First-principles data

* copper (Cu) in #225, H_i-O_i defect pair, 108-site supercell: DFT-r2SCAN (remark: not checked against measurements; only an order of magnitude, with no vibrational entropy) equilibrium log₁₀[c_pair/(c1 c2)] in dilute solution at 100 °C (c1 and c2 for unpaired atoms, all concentrations per host atom) 1.9, equilibrium log₁₀[c_pair/(c1 c2)] in dilute solution at 400 °C (c1 and c2 for unpaired atoms, all concentrations per host atom) 1.7
* InGaZnO₄ (amorphous, 6.9 surface OH per nm²), C atom (in C2H6Si; bonded to 3 H and Si; C-Si 1.88 Å) of the adsorbed product of the step O-H* + O-SiMe2(NMe2)* → (O)2SiMe2* + HNMe2 (earlier: SiMe2(NMe2)2 binds at O-H and loses NMe2 as HNMe2), coverage 0.86 per nm²: PBEsol ΔSCF on r²SCAN+rVV10 geometries (remark: not checked against measurements; one small patch, and a learned potential made the glass; the surface is metastable, as it has a lower form; the product may have lower forms) C 1s core-level binding energy minus that of C bonded to 3 H and one Si in SiMe2(NMe2)2(g) -0.89 eV